Computed values

| Compound | Symmetry | Case | Functional | Result |
|---|---|---|---|---|
| ZnCdO2 | No. 156 | N-for-O substitution (next to 1 Cd and 3 Zn), with 25% nitrogen | PBE | cell length a 3.392 Å; c-axis lattice parameter 5.788 Å; mean dopant–neighbour distance over the 4 closest atoms 2.089 Å; change in average atomic volume -0.990 % |
| TiHfSi4 | No. 2 | Sc-for-Hf substitution, 1 of 6 replaced | PBE | cell length a 3.621 Å; b 7.231 Å; c-axis lattice parameter 7.303 Å; mean dopant–neighbour distance over the 10 closest atoms 2.749 Å; change in average atomic volume 0.133 % |
| NbTaLi2O6 | No. 146 | - | r2SCAN | cell length a 5.134 Å; c-axis lattice parameter 13.85 Å; volumetric mass density 6.048 g/cc; mean nearest-neighbor separation 1.927 Å; average bond length from Li to its 6 closest atoms 2.147 Å |
| Al3Cu2Ag | No. 10 | - | r2SCAN | cell length a 4.492 Å; b 2.820 Å; c-axis lattice parameter 6.753 Å; volumetric mass density 6.131 g/cc; mean nearest-neighbor separation 2.609 Å; conventional unit cell angle β 90.16 ° |
| Ag2Na3Cl5 | No. 12 | - | PBE | cell length a 13.13 Å; b 4.027 Å; c-axis lattice parameter 9.791 Å; volumetric mass density 3.400 g/cc; mean nearest-neighbor separation 2.815 Å; conventional unit cell angle β 119.3 ° |
| AsP | No. 5 | - | PBE+D3(BJ) | cell length a 10.53 Å; b 10.68 Å; c-axis lattice parameter 4.172 Å; volumetric mass density 4.495 g/cc; mean nearest-neighbor separation 2.313 Å; conventional unit cell angle β 90.41 ° |
| GeO2 | C2/m | Nb substituting for Ge (5-fold site), 1 in 12 | PBE | cell length a 11.58 Å; b 3.765 Å; c-axis lattice parameter 6.702 Å; mean dopant–neighbour distance over the 5 closest atoms 1.943 Å; change in average atomic volume 3.636 % |
| Re2Mo2WS10 | No. 8 | - | PBE+D3(BJ) | cell length a 12.14 Å; b 3.101 Å; c-axis lattice parameter 14.31 Å; volumetric mass density 6.825 g/cc; mean nearest-neighbor separation 2.380 Å; conventional unit cell angle β 105.3 ° |
| MoHfCN | No. 156 | - | PBEsol | cell length a 2.970 Å; c-axis lattice parameter 5.734 Å; volumetric mass density 11.39 g/cc; mean nearest-neighbor separation 2.198 Å; shortest nearest-neighbor distance 2.158 Å |
| Hf4C3N | No. 166 | - | PBEsol | cell length a 3.242 Å; c-axis lattice parameter 31.68 Å |
| wurtzite InN | P63mc | Zr substituting for In, 1 in 18 | PBEsol | cell length a 3.536 Å; c-axis lattice parameter 5.709 Å; mean dopant–neighbour distance over the 4 closest atoms 2.079 Å; change in average atomic volume 0.399 % |
| TiH (titanium monohydride) | No. 225 | - | r2SCAN | cell length a 4.180 Å |